DFT results

MACE-MPA-0 (machine-learned potential) run on V-Mn-Al compound VMn2Al5 (I4/mmm, No. 139), neutral interstitial hydrogen (H_i), 32-atom cell, from the pure elements finished: defect formation enthalpy ΔHf = 0.40 eV
LDA run on Cd3 S2 Se2 Zn1 (Cmm2, No. 35), neutral cadmium-on-zinc antisite defect (Cd_Zn), 32-atom cell, from the pure elements finished: defect formation enthalpy ΔHf = 0.39 eV
GGA-PBEsol run on Ge1 Si6 Sn1 (Pmm2, No. 25), neutral silicon vacancy (V_Si) (site 3 of 6), 32-atom cell, from the pure elements finished: defect formation enthalpy ΔHf = 1.68 eV
r²SCAN run on Al5 As1 Ga3 P7 (R3m, No. 160), neutral phosphorus vacancy (V_P) (site 3 of 7), 48-atom cell, from the pure elements finished: defect formation enthalpy ΔHf = 4.03 eV
HSE run on Ge1 Si2 Ti5 (Ama2, No. 40), neutral silicon self-interstitial (Si_i), 32-atom cell, from the pure elements (remark: doubtful: it includes the strain energy of another functional's geometry) finished: defect formation enthalpy ΔHf = -0.20 eV
SOGGA11 run on hafnium titanium molybdenum nitride (Hf2TiMo3N6) (P1, No. 1), neutral nitrogen vacancy (V_N) (site 1 of 2), 36-atom cell, from the pure elements (remark: doubtful: it includes the strain energy of another functional's geometry) finished: defect formation enthalpy ΔHf = 2.94 eV
GGA-PBEsol run on LaRhSb2 (C2/m), neutral Sb interstitial, 32-atom cell, from the pure elements finished: defect formation enthalpy ΔHf = 1.85 eV
GGA-PBEsol run on In3Ga5Sb8 (P3m1), neutral In vacancy (site 3 of 3), 48-atom cell, from the pure elements finished: defect formation enthalpy ΔHf = 1.60 eV
r²SCAN run on MoCr2 (Fd-3m), neutral Mo vacancy, 24-atom cell, Mo-rich finished: defect formation enthalpy ΔHf = 3.35 eV
r²SCAN run on rhodium platinum nickel germanide (RhPtNi2Ge2) (P4mm, No. 99), neutral rhodium-on-nickel antisite defect (Rh_Ni), 24-atom cell, from the pure elements finished: defect formation enthalpy ΔHf = 0.30 eV
GGA-PBEsol run on Fr4AuBr3 (Cmmm), neutral Au vacancy, 32-atom cell, from the pure elements finished: defect formation enthalpy ΔHf = 0.36 eV
HSE run on cadmium zinc oxide (CdZn6O7) (C2, No. 5), neutral oxygen vacancy (V_O) (site 3 of 4), 28-atom cell, from the pure elements (remark: doubtful: it includes the strain energy of another functional's geometry) finished: defect formation enthalpy ΔHf = 4.01 eV
PET-OMat-S (machine-learned potential) run on MgTa3B8 (P6/mmm), neutral Ta vacancy (site 2 of 2), 48-atom cell, from the pure elements finished: defect formation enthalpy ΔHf = 2.54 eV
mBEEF run on magnesium gallium tin oxide (Mg3Ga2SnO8) (Cm, No. 8), neutral gallium vacancy (V_Ga) (site 2 of 2), 28-atom cell, from the pure elements (remark: doubtful: it includes the strain energy of another functional's geometry) finished: defect formation enthalpy ΔHf = 8.90 eV
HSE run on Ga2 N8 Si3 Zn3 (Cmm2, No. 35), neutral nitrogen vacancy (V_N) (next to 1 Ga, 1 Si and 2 Zn), 32-atom cell, from the pure elements (remark: doubtful: it includes the strain energy of another functional's geometry) finished: defect formation enthalpy ΔHf = 3.28 eV
HSE run on Pt-Pd-Cu compound PtPd4Cu3 (Pmma, No. 51), neutral copper-on-platinum antisite defect (Cu_Pt), 32-atom cell, from the pure elements (remark: doubtful: it includes the strain energy of another functional's geometry) finished: defect formation enthalpy ΔHf = -0.18 eV
HSE run on cadmium mercury zinc sulfide (Cd3HgZn3S7) (R3m, No. 160), neutral sulfur vacancy (V_S) (site 3 of 7), 42-atom cell, from the pure elements (remark: doubtful: it includes the strain energy of another functional's geometry) finished: defect formation enthalpy ΔHf = 2.03 eV
GGA-PBEsol run on CsRbMgSn (Amm2), neutral Mg-on-Sn antisite (site 1 of 2), 32-atom cell, from the pure elements finished: defect formation enthalpy ΔHf = 1.84 eV
HSE06+D3(BJ) run on Pt3 S2 Se2 Te2 (Cm, No. 8), neutral sulfur self-interstitial (S_i), 36-atom cell, from the pure elements (remark: doubtful: it includes the strain energy of another functional's geometry) finished: defect formation enthalpy ΔHf = 1.07 eV
HSE run on lithium silver niobium selenide (LiAg2NbSe4) (P-42m, No. 111), neutral selenium-on-niobium antisite defect (Se_Nb), 32-atom cell, from the pure elements (remark: doubtful: it includes the strain energy of another functional's geometry) finished: defect formation enthalpy ΔHf = 6.25 eV
SevenNet-0 (machine-learned potential) run on FeSeS (P213), neutral Se vacancy, 24-atom cell, from the pure elements finished: defect formation enthalpy ΔHf = 2.51 eV
r²SCAN run on scandium ruthenium germanide (ScRu2Ge2) (I4/mmm, No. 139), neutral ruthenium vacancy (V_Ru), 25-atom cell, from the pure elements finished: defect formation enthalpy ΔHf = 1.13 eV
BEEF-vdW run on HfNbInC (P-3m1), neutral C vacancy (next to 6 Nb), 32-atom cell, from the pure elements (remark: doubtful: it includes the strain energy of another functional's geometry) finished: defect formation enthalpy ΔHf = 3.00 eV
SOGGA run on Cd2 Hg2 S1 Te3 (Pmm2, No. 25), neutral interstitial copper (Cu_i), 32-atom cell, from the pure elements (remark: doubtful: it includes the strain energy of another functional's geometry) finished: defect formation enthalpy ΔHf = 1.23 eV